First-principles data

PW91 gives CuTaO3 (Cmcm, No. 63) (remark: doubtful: it relaxed to a cell whose proportions differ from the given one's by over 8%) an electron effective mass m* of 1.13 m_e.
PBE+D3(BJ) predicts that Mo3WSe8 (Imm2, No. 44) ((010) biaxial strain, ε = +1.2%) (remark: doubtful) has an electron effective mass m* of 0.56 m_e.
DFT (LDA) predicts that InGaN2 (P3m1) has an electron effective mass m* of 0.07 m_e.
DFT-r2SCAN gives BaPbZr2O6 (Amm2, No. 38) (at 6 gigapascals) an electron effective mass m* of 0.63 m_e.
DFT-r2SCAN gives Sr2H3I (P-3m1, No. 164) (uniaxially strained by +2% along [1-100], zero transverse strain) (remark: doubtful) an electron effective mass m* of 0.56 m_e.
AM05 predicts that SiO2 (C2/c, No. 15) ((010) biaxial strain, ε = +1.6%) has an electron effective mass m* of 0.58 m_e. In experiments on SiO2 (amorphous), the electron mass is 0.5 m_e (film, tunnelling effective mass, thermally grown thin oxide, Fowler-Nordheim tunnelling).
DFT-PBEsol predicts that NbN (I41md, No. 109) (remark: doubtful: the gap is so narrow that the bands may be inverted) has an electron effective mass m* of 0.46 m_e.
DFT-PBEsol gives Ge3N4 (P31c, No. 159) ((0001) biaxial strain, ε = -2%) an electron effective mass m* of 0.27 m_e.
DFT-r2SCAN predicts that In3AlB2N6 (Cm) has an electron effective mass m* of 0.23 m_e.
DFT-PBE gives LuTaO4 (P-4m2, No. 115) (remark: doubtful) an electron effective mass m* of 0.70 m_e.
r2SCAN+D3(BJ)-ATM gives beta-InSe (P63/mmc) (-4.5% biaxial strain in the (0001) plane) an electron effective mass m* of 0.15 m_e. Measurements on unstrained InSe (phase not stated) find an electron mass of 0.143 m_e.
DFT-PBEsol gives Cd5S2Se2Te (I-4m2, No. 119) (-3% uniaxial deformation along [001]) an electron effective mass m* of 0.06 m_e.
DFT-PBE predicts that TiSiO4 (F-43m, No. 216) has an electron effective mass m* of 3.84 m_e.
DFT-r2SCAN gives CdSnGe2O7 (C2) (+2% uniaxial strain along [100], other dimensions held) an electron effective mass m* of 0.26 m_e.
DFT-PBEsol predicts that YSc6InN8 (C2/m, No. 12) (under biaxial strain of +3% in the (001) plane, other dimensions fixed) has an electron effective mass m* of 0.27 m_e.
DFT (LDA) predicts that a free-standing 2D crystal of InI has an electron effective mass m* of 0.20 m_e.
DFT-r2SCAN predicts that Sr2HfSnO6 (Fm-3m) has an electron effective mass m* of 0.36 m_e.
GLLB-SC gives PbGeSSe (Pmc21, No. 26) (remark: doubtful) an electron effective mass m* of 0.25 m_e.
DFT-PBE predicts that MgZnF4 (I41/amd) has an electron effective mass m* of 0.47 m_e.
DFT-r2SCAN gives Zn3SSe2 (Cmc21) (-4.5% biaxial strain in the (100) plane, other dimensions held) an electron effective mass m* of 0.16 m_e.
DFT-PBEsol predicts that Zn4SSe2Te (Pmm2, No. 25) has an electron effective mass m* of 0.10 m_e.
GFN1-xTB (tight binding) gives GeSi5N8 (Pm, No. 6) ((010) biaxial strain, ε = +1.6%) an electron effective mass m* of 0.90 m_e.
DFT-PBEsol gives GeSi4 (R3m) (+3% uniaxial strain along [0001]) (remark: doubtful: the gap is so narrow that the bands may be inverted) an electron effective mass m* of 0.28 m_e.
GLLB-SC predicts that Li4TiO4 (Cmcm, No. 63) (remark: doubtful: the k-points may have missed a band edge, or a crossing of bands) has an electron effective mass m* of 4.90 m_e.